Compound	Symmetry	System	Method	Remark	Result
BiMo2O7	P4/nbm	-	r2SCAN+rVV10	-	volume 15.4 Å³ per atom
Be4SiN4	#51	-	DFT (r2SCAN)	-	bulk modulus 240 GPa
magnesium iron ruthenium oxide Mg2FeRuO6	#146	(10-17) surface	r2SCAN+U	may be polar	surface energy 1.40 J/m²
CrTiO4	I41md	-	r2SCAN+U	-	volume 10.0 Å³ per atom
SrCoO2F	#11	-	r2SCAN+U	-	energy of formation -2.52 eV per atom
Ra2LaNbO6	C2/m	no spin	hybrid DFT (HSE06)	-	calculated band gap 4.51 eV
NbV7O8	Cmm2	-	hybrid DFT (HSE06)	-	density 5.97 g/cm³; energy above competing phases 110 meV/atom
FeO	P21/c	-	r2SCAN+U	-	lead of the best altermagnetic order over the best other -24.0 meV per magnetic atom
VHBr	#59	-	r2SCAN+rVV10	-	energy of formation -0.60 eV per atom
CuAlSeS (110) surface	#33	-	DFT (r2SCAN)	-	ionization potential 4.73 eV
W3Co5B2	Cmmm	-	DFT (r2SCAN)	the magnetic order is undecided	net moment 0.00 μB per atom
zirconium titanium vanadium oxide ZrTiVO6	#5	-	r2SCAN+U	-	largest atomic moment 0.78 μB; magnetisation 0.12 T; lead of parallel spins over the best other order 2 meV per magnetic atom